r2SCAN+rVV10 predicts that Cs<sub>2</sub>NaTlSb<sub>2</sub> [No. 72] has an abs(C<sub>Q</sub>) for Na of 1.55 MHz, a frequency of the uppermost Na NQR line of 0.810 MHz, a V<sub>zz</sub>(Tl) of 3.94 ×10²¹ V/m², a quadrupole asymmetry parameter for thallium of 0.12, a V<sub>zz</sub>(Sb) of -28.5 ×10²¹ V/m² and a quadrupole asymmetry parameter for antimony of 0.06.
r2SCAN with spin–orbit coupling predicts that FrRbTeF<sub>6</sub> [No. 143] has a spin-orbit-induced spin splitting in the valence band of 4 meV, a SOC-induced conduction-band spin splitting of 160 meV and a linear spin-splitting coefficient of the conduction band of 0.51 eV Å.
r²SCAN gives Zr<sub>5</sub>Ge<sub>3</sub> [No. 193] a real relative permittivity (n² − k²) at 633 nm of 3.3 and an imaginary part of the dielectric constant at a wavelength of 633 nm of 23.
r²SCAN gives LaMgCo [No. 189] an E<sub>form</sub> of 0.07 eV atom⁻¹.
r²SCAN predicts that Ca<sub>2</sub>AlO<sub>3</sub>F [No. 129] has a shear modulus of 72.2 GPa, a Young's modulus E of 184 GPa, a Poisson ratio of 0.27, a density ρ of 3.56 g/cm^3, a modulus of hydrostatic compression of 134 GPa and a universal anisotropic index of 0.44.
r2SCAN+rVV10 predicts that Ag2HgSnTe4 [I-42m] has an interband imaginary permittivity ε″ at 0.5 eV of 4.0, an interband imaginary permittivity ε″ at 0.75 eV of 4.7, an interband imaginary permittivity ε″ at 1 eV of 6.4, an interband imaginary permittivity ε″ at 1.25 eV of 9.2, an interband imaginary permittivity ε″ at 1.5 eV of 8.4 and an interband imaginary permittivity ε″ at 2 eV of 6.2.
r2SCAN+rVV10 predicts that MoO<sub>3</sub>·H<sub>2</sub>O [No. 2] has a shortest O–H distance of 0.97 Å and a shortest Mo–O distance of 1.70 Å.
r²SCAN predicts that Li5Cu3O6 [P1] has a conduction-band effective mass of 1.70 mₑ.
r2SCAN+rVV10 gives SrAcAsSe [No. 160] a calculated minimum direct band gap of 1.41 eV and a calculated E<sub>g</sub> (with SOC) of 1.11 eV.
r2SCAN+rVV10 gives Mg(BF4)2 [C2/m] a band gap pressure coefficient of 143 meV/GPa, a calculated volumetric deformation potential of the energy gap of -2.25 eV, a calculated V(∂E<sub>g</sub>^dir/∂V) of -2.25 eV and a modulus of hydrostatic compression of 15.7 GPa.
r2SCAN with spin–orbit coupling predicts that C<sub>2</sub>H<sub>3</sub>N<sub>5</sub>O<sub>2</sub> [No. 19] has a spin-orbit-induced spin splitting in the valence band of 1 meV and a SOC-induced conduction-band spin splitting of 0.00 meV.
r2SCAN shifted to the HSE06 gap gives Cs<sub>4</sub>OsO<sub>6</sub> [No. 167] a RI at 589 nm (polarization ⊥ c) of 2.21 and a RI at 589 nm (along c) of 2.28.